Computed values

* W3Na2S4(21-31) surface [R-3, no. 148]: DFT-r2SCAN (remark: perhaps lowered by a distortion) γ_surf 0.6 J m⁻²
* In8Sc7LaF48 [R3, no. 146]: r²SCAN0 formation energy -3.6 eV atom⁻¹